{"compound": "the reaction Ru(dmpd)2* → Ru(CH3C(CH2)CHC(CH2)CH2)(dmpd)* + H* on Ru(10-15)", "system": "dmpd: 2,4-dimethylpentadienyl", "method": "optB88-vdW//rev-vdW-DF2", "remark": "this method puts whole depositions too far uphill", "ΔEr (each adsorbed species calculated separately) [eV]": -1.51}
{"compound": "reaction MoH(Cp)* → MoH* + (Cp)* on Si-terminated hexagonal MoSi2(10-11)", "method": "RPBE//rev-vdW-DF2", "remark": "this method puts whole depositions too far uphill", "ΔEr (each adsorbed species calculated separately) [eV]": 2.34}
{"compound": "reaction Al(CH3)3* + TaCl5* → Al(CH3)3Cl* + TaCl4* on the Al-terminated Al3Ta(110) surface", "method": "r2SCAN+rVV10//rev-vdW-DF2", "remark": "this method puts whole depositions too far uphill; the program warned about an electronic state", "ΔEr (each adsorbed species calculated separately) [eV]": -0.31}
{"compound": "loss of one N atom from adsorbed CH3C(O)N to the Ni(111) surface, leaving CH3CO* and N*", "method": "RPBE//rev-vdW-DF2", "remark": "not checked against measurements", "ΔEr (each adsorbed species calculated separately) [eV]": 0.54}
{"compound": "bare Pt(111) surface", "system": "reaction [C2H4O]H* + MoO2Cl2 → [C2H4O]MoO2Cl* + HCl at a full inhibitor layer of ethanol (bound by EtOH → C2H5O* + ½ H2; 4.2 per nm²), 1.67 nm² cell", "method": "rev-vdW-DF2//r2SCAN+rVV10", "remark": "not checked against measurements; the reference layer relaxed to a lower form", "reaction energy before product desorption, relative to the separated reactants [eV]": -0.15}
{"compound": "reaction Ir(MeCp)* + O* → Ir* + cyclo[C(CH3)(O)CHCHCHCH]* on Ir(211)", "method": "RPBE//rev-vdW-DF2", "remark": "this method puts whole depositions too far uphill", "ΔEr (each adsorbed species calculated separately) [eV]": 1.07}
{"compound": "the reaction CH3C(CH2)CH2* + O* → CH3C(CH)CH2* + OH* on Mo(110)", "method": "r2SCAN+rVV10//rev-vdW-DF2", "remark": "not checked against measurements", "ΔEr (each adsorbed species calculated separately) [eV]": 0.76}
{"compound": "SiIOCH(CH2N(CH3)2)(CH3)_ad → SiOCH(CH2N(CH3)2)(CH3)_ad + I_ad on NiSi2(111) (Si termination)", "method": "RPBE//rev-vdW-DF2", "remark": "not checked against measurements", "ΔEr (each adsorbed species calculated separately) [eV]": -0.11}
{"compound": "reaction of Al(C2H5)* with H* forming Al* and C2H6* on Al/Sc-terminated Al3Sc(111)", "method": "rev-vdW-DF2", "remark": "this method puts whole depositions too far uphill", "ΔEr (each adsorbed species calculated separately) [eV]": 0.11}
{"compound": "amorphous Si3N4 with F and NH surface densities of 4.3 and 4.3 nm⁻², respectively", "system": "reaction HfCp(NMe2)3 → Hf(C5H5)(NMe2)2* + NMe2* (opening one of the surface's Si-N bonds; HfCp(NMe2)3 = (cyclopentadienyl)tris(dimethylamido)hafnium), 1.16 nm² cell", "method": "r2SCAN+rVV10", "remark": "not checked against measurements; its edge-sharing tetrahedra may be unusually reactive; one patch of a glass that a learned potential made; the slab has a lower form", "reaction energy before product desorption, relative to the separated reactants [eV]": -1.10}
{"compound": "otherwise clean Si(001)-(2×1) with rebonded SB step edges", "system": "reaction Cl* + H* → HCl(g) (recombinative desorption) at the two atoms of the upper terrace's last dimer (Si-Cl and Si-H), 4.73 nm² cell", "method": "rev-vdW-DF2//r2SCAN+rVV10", "remark": "not checked against measurements; other bonds change too; the steps were kept buckled, though a level form with spins is lower in some methods", "ΔE_rxn (separated products) [eV]": 2.56}
{"compound": "dried amorphous SiO2, with strained, exposed Si and 1.4 free OH per nm²", "system": "reaction GeH4 → GeH3* + H* (opening one of the surface's Si-O bonds), 1.45 nm² cell", "method": "ωB97M-V//r2SCAN+rVV10", "remark": "not checked against measurements; one patch of a glass that a learned potential made; the slab has a lower form", "reaction energy before product desorption, relative to the separated reactants [eV]": -1.16}
{"compound": "surface reaction CHCC_ads → CH_ads + C2_ads over W(110)", "method": "optB88-vdW//rev-vdW-DF2", "remark": "not checked against measurements", "ΔEr (each adsorbed species calculated separately) [eV]": -1.28}
{"compound": "amorphous HfO2 film surface with an areal OH density of 6.7/nm²", "system": "reaction O-H* + HfCp2Me2 → O-Hf(C5H5)2Me* + CH4 (HfCp2Me2 = bis(cyclopentadienyl)dimethylhafnium) at a full inhibitor layer of acetylacetone (enol) (bound by Hacac + OH* → C5H7O2* + H2O; 3.3 per nm²), less one molecule per cell,, 1.19 nm² cell", "method": "ωB97M-V//r2SCAN+rVV10", "remark": "not checked against measurements; one patch of a glass that a learned potential made; the separated products may be too high", "E(separated products) − E(separated reactants) [eV]": -0.40}
{"compound": "the reaction Ni(tmeda)Cl2* → NiCl2* + tmeda* on Al/Ni-terminated NiAl(110)", "system": "tmeda: tetramethylethylenediamine", "method": "r2SCAN+rVV10//rev-vdW-DF2", "remark": "this method puts whole depositions too far uphill; may be bound too weakly, as this method favours another spin", "ΔEr (each adsorbed species calculated separately) [eV]": -0.40}
{"compound": "MoO(NH)* → MoO* + NH* on the Mo/N-terminated β-Mo2N(001) surface", "method": "r2SCAN+rVV10//rev-vdW-DF2", "remark": "this method puts whole depositions too far uphill", "ΔEr (each adsorbed species calculated separately) [eV]": 1.12}
{"compound": "clean TiN (100) facet", "system": "reaction [C6H6N]* + Ru(C6H6)(chd) → [C6H6N]Ru(C6H6)* + chd (Ru(C6H6)(chd) = (benzene)(1,3-cyclohexadiene)ruthenium) at a full inhibitor layer of aniline (bound by aniline → C6H6N* + ½ H2; 4.5 per nm²), less one molecule per cell,, 1.78 nm² cell", "method": "optB88-vdW//r2SCAN+rVV10", "remark": "not checked against measurements; a spectator ligand has slipped on or left its metal; the separated products may be too high", "E(separated products) − E(separated reactants) [eV]": 1.06}
{"compound": "BHN(C(CH3)(NCH(CH3)2))(CH(CH3)2)* → iPr-amd* + BH* on Cu(111)", "system": "iPr-amd: N,N'-diisopropylacetamidinate", "method": "r2SCAN+rVV10//rev-vdW-DF2", "remark": "not checked against measurements", "ΔEr (each adsorbed species calculated separately) [eV]": 0.97}
{"compound": "the reaction Ti(C2H5)CpCl2* → Ti(C2H4)CpCl2* + H* on Al-terminated γ-TiAl(110)", "method": "RPBE//rev-vdW-DF2", "remark": "this method puts whole depositions too far uphill", "ΔEr (each adsorbed species calculated separately) [eV]": 0.26}
{"compound": "reaction cod* → cyclo[CH2CH2CHCHCH2CHCHCH]* + H* on Si-terminated PtSi(011) (axes b < a < c)", "system": "cod: 1,5-cyclooctadiene", "method": "rev-vdW-DF2", "remark": "not checked against measurements; the surface itself rearranges", "ΔEr (each adsorbed species calculated separately) [eV]": -0.43}
{"compound": "SiH2Cl2(ads) → SiH2Cl(ads) + Cl(ads) on NiSi(111) with mixed Ni/Si termination", "method": "r2SCAN+rVV10//rev-vdW-DF2", "remark": "not checked against measurements", "ΔEr (each adsorbed species calculated separately) [eV]": -1.51}
{"compound": "amorphous TiO2 with 4.1 OH per nm²", "system": "reaction [C4H9S]* + Ru(tmm)(CO)3 → [C4H9S]Ru(tmm)(CO)2* + CO (Ru(tmm)(CO)3 = tricarbonyl(trimethylenemethane)ruthenium) at a full inhibitor layer of butanethiol (bound by BuSH + OH* → C4H9S* + H2O; 2.7 per nm²), less one molecule per cell,, 1.46 nm² cell", "method": "optB88-vdW//r2SCAN+rVV10", "remark": "not checked against measurements; one patch of a glass that a learned potential made", "reaction energy before product desorption, relative to the separated reactants [eV]": -0.13, "E(separated products) − E(separated reactants) [eV]": 0.11}
{"compound": "breakup of surface-bound SiHCH3 into surface-bound SiCH3 and H fragments on (021)-oriented, Si-terminated C49 TiSi2 (crystal axes chosen so that a < c < b)", "method": "RPBE//rev-vdW-DF2", "remark": "not checked against measurements", "ΔEr (each adsorbed species calculated separately) [eV]": -0.47}
{"compound": "reaction of adsorbed AlCl with adsorbed H to form adsorbed Al and adsorbed HCl on Al-terminated RuAl(100)", "method": "r2SCAN+rVV10//rev-vdW-DF2", "remark": "this method puts whole depositions too far uphill", "ΔEr (each adsorbed species calculated separately) [eV]": 1.65}
{"compound": "the reaction Ni(tmeda)Cl2* + SiCl3* → Ni(tmeda)Cl* + SiCl4* on Ni-terminated δ-Ni2Si(100) (axes b < a < c)", "system": "tmeda: tetramethylethylenediamine", "method": "rev-vdW-DF2", "remark": "this method puts whole depositions too far uphill", "ΔEr (each adsorbed species calculated separately) [eV]": -0.23}
{"compound": "the reaction iPr-amd* + NH3* → HiPr-amd* + NH2* on Co(0001)", "system": "HiPr-amd: N,N'-diisopropylacetamidine, iPr-amd: N,N'-diisopropylacetamidinate", "method": "rev-vdW-DF2", "remark": "not checked against measurements", "ΔEr (each adsorbed species calculated separately) [eV]": 0.29}
{"compound": "amorphous Si4O5N2", "system": "reaction Si-N + H2O → Si-OH + H-N of one molecule with one Si-N bond, at one 1.84 Å bond picked for a low transition state and for a low product, with the attacked Si bonded to 3 O and 1 N, and the leaving N to 3 Si at angles of 110° and 142° to the bond", "method": "PBE0-D3(BJ) on r2SCAN+rVV10 geometries", "remark": "the same calculation in r2SCAN+rVV10 missed its lab check on reaction energies; a learned potential made the glass", "product-state energy with the free molecule plus empty glass as the zero of energy (negative = more stable) [eV]": -2.58}
{"compound": "reaction NbF5* + SiI3* → NbF4* + SiFI3* on the Si-terminated NbSi2(10-12) surface", "method": "optB88-vdW//rev-vdW-DF2", "remark": "this method puts whole depositions too far uphill", "ΔEr (each adsorbed species calculated separately) [eV]": 0.15}
{"compound": "AlN(0001) with three NH2 and one NH3 per four surface Al atoms", "system": "reaction N-H* + Mo(MeCp)(CO)2(NO) → N-Mo(CO)2(NO)* + MeCpH (Mo(MeCp)(CO)2(NO) = dicarbonyl(methylcyclopentadienyl)(nitrosyl)molybdenum), 1.00 nm² cell", "method": "HSE06-D3(BJ)//r2SCAN+rVV10", "remark": "not checked against measurements; the gaseous product is hardly bound there; the polar slab has an unscreened field", "reaction energy before product desorption, relative to the separated reactants [eV]": 1.95}
{"compound": "reaction Ru(Me-amd)(CO)* → Ru(Me-amd)* + CO* on Ru/Si-terminated CsCl-type RuSi(110)", "system": "Me-amd: N,N'-dimethylacetamidinate", "method": "rev-vdW-DF2", "remark": "this method puts whole depositions too far uphill", "ΔEr (each adsorbed species calculated separately) [eV]": 0.66}
{"compound": "cleavage of iodine from surface-bound AlH(CH3)I, with AlH(CH3) and I both staying adsorbed, on Al3Ti(110) terminated by aluminum", "method": "optB88-vdW//rev-vdW-DF2", "remark": "this method puts whole depositions too far uphill", "ΔEr (each adsorbed species calculated separately) [eV]": 0.08}
{"compound": "SiO* → O* + Si* on Al/Rh-terminated RhAl(110)", "method": "r2SCAN+rVV10//rev-vdW-DF2", "remark": "not checked against measurements", "ΔEr (each adsorbed species calculated separately) [eV]": 0.42}